{"formula": "Zr2MnRh", "sg": "P4/mmm", "xc": "PBEsol", "average vF [10⁵ m/s]": 3.294, "Voigt–Reuss–Hill shear modulus [GPa]": 63.71, "E_Hill [GPa]": 170.8, "C11 [GPa]": 303.6, "C12 [GPa]": 109.2, "C13 [GPa]": 118.8}
{"formula": "VCrFe2", "sg": "F-43m", "xc": "PBEsol", "remark": "doubtful", "average vF [10⁵ m/s]": 2.045}
{"formula": "orthorhombic LaYNiCu", "sg": "Amm2, #38", "xc": "TASK", "remark": "doubtful", "average vF [10⁵ m/s]": 3.458}
{"formula": "BaPt3", "sg": "R-3m", "xc": "optPBE-vdW", "remark": "doubtful", "average vF [10⁵ m/s]": 5.698}
{"formula": "cubic Ti3Ga", "sg": "Pm-3m, #221", "xc": "r2SCAN+SOC", "remark": "doubtful", "average vF [10⁵ m/s]": 2.097}
{"formula": "hexagonal Mg3Ga", "sg": "P-6m2, #187", "xc": "HISS", "remark": "doubtful", "average vF [10⁵ m/s]": 10.11}
{"formula": "cubic Ta2MoFe", "sg": "Fm-3m, #225", "xc": "HSE06", "remark": "doubtful", "average vF [10⁵ m/s]": 5.018}
{"formula": "tetragonal YZrCo2", "sg": "P4/mmm, #123", "xc": "PBEsol", "remark": "doubtful", "average vF [10⁵ m/s]": 3.214}